Simulation summary

CaRu2GeC [Cmcm]; r²SCAN; minimum Ru–C interatomic distance: 1.83 Å; minimum Ru–Ge interatomic distance: 2.52 Å; minimum Ca–C interatomic distance: 2.73 Å
Ca₂AgZn intermetallic [P4/mmm, no. 123]; r²SCAN; reflectivity (450 nm): 45 %; reflectivity (550 nm): 46 %; reflectivity (633 nm): 54 %; reflectivity (650 nm): 57 %
Zn(OH)₂ [P2₁2₁2₁, no. 19]; r²SCAN; ΔE_hull: 1 meV per atom; cohesive energy (E_coh): 3.65 eV per atom; mass per unit volume: 3.18 g/cm³ [measured: density = 3.05 g/cm³ (ε)]
Pt2Cu3 [C2/m]; r²SCAN; ⟨V_Bader⟩(Pt): 17.1 Å3; ⟨V_Bader⟩(Cu): 10.6 Å3
lithium barium lanthanum selenide (LiBaLaSe₃) [Cmcm, no. 63]; r2SCAN+rVV10; V_zz at the Li nucleus: -0.046 ×10²¹ V/m²; η of the EFG at Li: 0.27; Li quadrupolar coupling constant C_Q (absolute value): 0.044 MHz; highest nuclear quadrupole resonance frequency of lithium: 0.023 MHz; V_zz at the Ba nucleus: -3.71 ×10²¹ V/m²; η of the EFG at Ba: 0.51
Sc5Hf5Ge6 [Amm2]; r²SCAN; theoretical E_g^SOC: 0.00 eV
lead magnesium manganese chloride (PbMgMn₂Cl₈) [P2/m, no. 10]; r2SCAN+U+rVV10; electron effective mass along the b axis: 3.4 m_0; electron effective mass at 2° from [101]: 8.0 m_0; effective electron mass m*_e (∥ [101̄]): 13 m_0
CaLa₂MgIr intermetallic [P4/mmm, no. 123]; r²SCAN; optical absorption per unit volume of a small spherical particle in water between 400 and 700 nm: 27 μm²/μm³; optical absorption per unit volume of a small spherical particle in water between 700 and 1350 nm: 6.3 μm²/μm³
TlOF [Pnma, no. 62]; r²SCAN; minimum Tl–O interatomic distance: 2.11 Å; minimum Tl–F interatomic distance: 2.41 Å
Ba3LaRh2O9 [P-3m1]; r²SCAN; mean atoms-in-molecules (AIM) charge on Ba: 1.59 e; mean atoms-in-molecules (AIM) charge on La: 2.05 e; mean atoms-in-molecules (AIM) charge on Rh: 1.71 e; mean atoms-in-molecules (AIM) charge on O: -1.14 e
Mg2Pd5GaSi2 [P4/mbm]; r²SCAN; minimum Pd–Si interatomic distance: 2.40 Å; minimum Pd–Ga interatomic distance: 2.66 Å; minimum Mg–Si interatomic distance: 2.72 Å
Y2CuAl3 [Cm]; r²SCAN; density of electronic states at ε_F: 0.48 per eV per atom
Tc₃Pd intermetallic [P6₃/mmc, no. 194]; r²SCAN; ⟨V_Bader⟩(Tc): 13.9 Å3; ⟨V_Bader⟩(Pd): 15.4 Å3
calcium zirconium platinum phosphide (Ca₂ZrPt₇P₃) [I4̄m2, no. 119]; r²SCAN; total DOS at the Fermi energy calculated with SOC: 0.35 per eV per atom; cohesive energy including spin-orbit coupling: 5.39 eV per atom
sodium indium iodide (NaIn₃I₈) [C2/m, no. 12]; r2SCAN+rVV10; ΔE_hull: 41 meV per atom; cohesive energy (E_coh): 2.43 eV per atom; mass per unit volume: 4.36 g/cm³; E_form (SOC): -0.693 eV per atom
ScTiRh intermetallic [P4/nmm, no. 129]; r²SCAN; plasma energy: 3.03 eV; Fermi-surface rms average of v_F: 3.35 ×10⁵ m/s; electrical resistivity times electron MFP: 18.9 ×10⁻¹⁶ Ω m²; ω_p,min: 2.26 eV; highest plasma frequency ω_p in any direction: 3.35 eV; resistivity–mean free path product along the best axis: 15.6 ×10⁻¹⁶ Ω m²
cobalt gold telluride (Co₂AuTe₄) [Fd3̄m, no. 227]; r²SCAN; density of electronic states at ε_F: 0.32 per eV per atom
Nb₂MoPd intermetallic [P4/mmm, no. 123]; r²SCAN; Mo quadrupolar coupling constant C_Q (absolute value): 2.38 MHz; highest nuclear quadrupole resonance frequency of molybdenum: 0.715 MHz; V_zz at the Pd nucleus: -5.07 ×10²¹ V/m²; η of the EFG at Pd: 0.00; Pd quadrupolar coupling constant C_Q (absolute value): 81.0 MHz; highest nuclear quadrupole resonance frequency of palladium: 24.3 MHz
Mg5Pd2AuIn2 [P4/mbm]; r²SCAN; density of electronic states at ε_F: 0.33 per eV per atom
Sc3ZnGa3 [C2/m]; r²SCAN; second-order elastic constant C44: 75.0 GPa; second-order elastic constant C55: 55.2 GPa; second-order elastic constant C66: 59.1 GPa; second-order elastic constant C15: 6.6 GPa; second-order elastic constant C25: -0.7 GPa; second-order elastic constant C35: 3.8 GPa
Rb₂SnBr₂Cl₂ [I4/mmm, no. 139]; r2SCAN+rVV10; Br 4p-band center vs. VBM (occupied states): -2.94 eV; number of electrons in occupied 3p states per Cl atom: 5.5; Cl 3p-band center vs. VBM (occupied states): -4.35 eV
Ti₂Fe₂IrPtAl₂ [P4̄m2, no. 115]; r²SCAN; compression modulus: 186 GPa
Ba2UPuO6 [I4/m]; r2SCAN+U; cell volume per atom: 17.2 Å3/atom
IrAg₂Ga₈ intermetallic [C2/m, no. 12]; r²SCAN; cell volume per atom: 17.7 Å3/atom
RbKPoSe₄ [Cm, no. 8]; HSE; theoretical direct gap E_g^dir: 1.80 eV; theoretical E_g^SOC: 1.48 eV; theoretical lowest direct bandgap including spin-orbit interaction: 1.73 eV
potassium vanadium oxide (KV₄O₁₀) [Cmcm, no. 63]; r2SCAN+U; formation energy per atom: -2.38 eV per atom
scandium gallium boride (Sc₃GaB₄) [Pmmm, no. 47]; r²SCAN; CIELAB lightness: 69; CIE 1976 a* coordinate: -1; CIELAB b*: -2; CIELAB chroma C*: 2
ordered KBr₀.₆₂₅Cl₀.₃₇₅ [R3̄m, no. 166]; r2SCAN+rVV10; ⟨V_Bader⟩(K): 21.7 Å3; ⟨V_Bader⟩(Br): 46.9 Å3; ⟨V_Bader⟩(Cl): 40.8 Å3
RaPb3F8 [I4/mmm]; r2SCAN shifted to the HSE06 gap; zero-frequency electronic refractive index: 1.73; high-frequency dielectric constant ε_∞: 3.00; optical constant n at 589 nm: 1.76; Δn (long-wavelength limit): 0.000; birefringence (λ = 589 nm): 0.000; V_d: 40
Sc₄BiSb₂As [P2/m, no. 10]; r²SCAN; compression modulus: 73 GPa
sodium lithium uranium chloride (NaLi₂UCl₆) [R3, no. 146]; r2SCAN+U; mean atoms-in-molecules (AIM) charge on Na: 0.89 e; mean atoms-in-molecules (AIM) charge on Li: 0.92 e; mean atoms-in-molecules (AIM) charge on U: 2.14 e; mean atoms-in-molecules (AIM) charge on Cl: -0.81 e
Ag₃Zn₂Ga₂ intermetallic [C2/m, no. 12]; r²SCAN; real part of the dielectric constant at a wavelength of 633 nm: -23; imaginary part of the dielectric function at 633 nm: 20